bare Ru(0001), reaction RuO4 → RuO3* + O* at a full inhibitor layer of (dimethylamino)dimethyl(octyl)silane (bound by SiMe2(nOct)(NMe2) → SiC12H28N* + ½ H2; 1.9 per nm²), 1.57 nm² cell by rev-vdW-DF2//r²SCAN+rVV10 (remark: not checked against measurements; its electronic state is in doubt) -> reaction energy with the products still adsorbed, referenced to the separated reactants -4.70 eV
amorphous HfO2 with 6.7 OH per nm², carrying the product of Mo(CO)6 → Mo(CO)5* + CO, reaction Mo(CO)5* + H2 → Mo(CO)4(H2)* + CO, 1.19 nm² cell by optB88-vdW//r²SCAN+rVV10 (remark: not checked against measurements; one patch of a glass that a learned potential made; the ligand could probably leave far faster unaided) -> reaction barrier from the adsorbed state 1.21 eV, apparent activation energy relative to the separated reactants 1.08 eV
methylated a-SiO2 slab modeling SiOCH, bearing 2.8 Si-CH3 groups and 1.4 OH groups per nm², reaction O-H* + Cu(dmap)2 → O-Cu(dmap)* + Hdmap (Cu(dmap)2 = bis(1-dimethylamino-2-propoxo)copper) at a full inhibitor layer of (dimethylamino)trimethylsilane (bound by SiMe3(NMe2) + H* → SiC3H9* + C2H7N; 0.7 per nm²), 1.45 nm² cell by r²SCAN+rVV10 (remark: one patch of a glass that a learned potential made; the slab may have a lower form) -> reacting H-O distance at the transition state (shorter of two) 1.06 Å, longer forming-or-breaking H-O distance at the TS 1.42 Å, reacting Cu-O distance at the transition state (shorter of two) 2.13 Å, longer forming-or-breaking Cu-O distance at the TS 2.37 Å, length of the reacting Cu–N bond in the transition-state structure 2.05 Å
TiN (100), bare, dicarbonyl(cyclopentadienyl)(ethyl)ruthenium adsorbed on a full inhibitor layer of butanethiol (bound by BuSH → C4H9S* + ½ H2; 5.6 per nm²), less one molecule per cell,, 1.78 nm² cell by transition-state theory on optB88-vdW//r²SCAN+rVV10 (remark: not checked against measurements; its electronic state is in doubt; the reference layer relaxed to a lower form; with estimated vibrations) -> common logarithm of k_des in s⁻¹ for the molecularly adsorbed species leaving intact at 150 °C 11.6, common logarithm of k_des in s⁻¹ for the molecularly adsorbed species leaving intact at 250 °C 12.8
bare W(110) surface, Mo(C6H6)2 adsorbed on a full inhibitor layer of aniline (bound by aniline → C6H6N* + ½ H2; 2.7 per nm²), less one molecule per cell,, 1.48 nm² cell by optB88-vdW//r²SCAN+rVV10 (remark: not checked against measurements; a structure isn't fully relaxed) -> molecular E_ads, negative for exothermic adsorption -0.85 eV
bare Cu(111) surface, reaction C3H4F3S* → C3H4F3* + S* at a full inhibitor layer of CF3C2H4SH (bound by CF3C2H4SH → C3H4SF3* + ½ H2; 6.1 per nm²), 1.48 nm² cell by transition-state theory on r²SCAN+rVV10 (remark: this method missed its lab check on layers' densities and losses; a structure isn't fully relaxed; the products may lie far above their lowest places; with estimated vibrations) -> decadic logarithm of the reverse reaction rate constant, k in s⁻¹, at 250 °C 11.1